DFT results

We ran PET-MAD, anharmonic (SCPH), on a structure that the potential relaxed and DFT didn't on L21 ScPt2In (temperature: 300) and found that its MLIP-based SCPH lowest static phonon frequency of the superlattice at room temperature is -16 1/cm, its SCPH static frequency of the lowest cell-doubling phonon at room temperature with an MLIP is 30 1/cm, its anharmonicity measure σ including zero-point motion at room temperature from SCPH with a machine-learned potential is 0.50, its minimum T with no imaginary phonon modes (SCPH + MLIP) is 610 K and its σ^A (300 K, SCPH, MLIP, no zero-point motion) is 0.50.
When ordered Hf0.25Ti0.75 in P63/mmc (temperature: 300) is calculated with PET-OMAD, anharmonic (SCPH), on a structure that the potential relaxed and DFT didn't, the MLIP-based SCPH lowest static phonon frequency of the superlattice at room temperature is 35 1/cm, the SCPH static frequency of the lowest cell-doubling phonon at room temperature with an MLIP is 43 1/cm, the anharmonicity measure σ including zero-point motion at room temperature from SCPH with a machine-learned potential is 0.26, the MLIP-based SCPH lattice vibrational free energy at room temperature is -26.4 meV/atom, the minimum T with no imaginary phonon modes (SCPH + MLIP) is 0.0 K and the σ^A (300 K, SCPH, MLIP, no zero-point motion) is 0.26.
When Mg2SbN in P63/mmc (temperature: 300) is calculated with PET-OMat, anharmonic (SCPH), on a structure that the potential relaxed and DFT didn't, the MLIP-based SCPH lowest static phonon frequency of the superlattice at room temperature is -21 1/cm, the SCPH static frequency of the lowest cell-doubling phonon at room temperature with an MLIP is -21 1/cm, the anharmonicity measure σ including zero-point motion at room temperature from SCPH with a machine-learned potential is 0.49, the minimum T with no imaginary phonon modes (SCPH + MLIP) is 660 K and the σ^A (300 K, SCPH, MLIP, no zero-point motion) is 0.52.